Calculated properties

Formula	System	Theory	Remark	Result
alpha-Si₃N₄	As substituting for N (AsN), at the 6c position, 3 × Si at ⟨d⟩ = 1.73 Å	DD-RSH-CAM	this charge state isn't settled	distance between As and its nearest neighbor N in the +4 charge state 2.14 Å; As displacement from the ideal lattice site, charge state +4 1.93 Å; distance between As and its nearest neighbor N in the +2 charge state 2.08 Å; As displacement from the ideal lattice site, charge state +2 1.04 Å; distance between As and its nearest neighbor Si in the +1 charge state 2.17 Å; As displacement from the ideal lattice site, charge state +1 0.60 Å
AlN	As substituting for Al (AsAl)	r2SCAN	-	distance between As and its nearest neighbor N in the 0 charge state 1.93 Å; As displacement from the ideal lattice site, charge state 0 0.02 Å; distance between As and its nearest neighbor N in the -1 charge state 1.96 Å; As displacement from the ideal lattice site, charge state -1 0.37 Å; distance between As and its nearest neighbor N in the -2 charge state 2.01 Å; As displacement from the ideal lattice site, charge state -2 0.54 Å
InN	As substituting for In (AsIn)	r2SCAN	-	distance between As and its nearest neighbor N in the +2 charge state 1.86 Å; As displacement from the ideal lattice site, charge state +2 0.01 Å
h-BN	As substituting for B (AsB)	DD-RSH-CAM	-	distance between As and its nearest neighbor N in the +2 charge state 1.70 Å; As displacement from the ideal lattice site, charge state +2 0.82 Å; distance between As and its nearest neighbor N in the +1 charge state 1.73 Å; As displacement from the ideal lattice site, charge state +1 0.68 Å; distance between As and its nearest neighbor N in the 0 charge state 1.80 Å; As displacement from the ideal lattice site, charge state 0 0.71 Å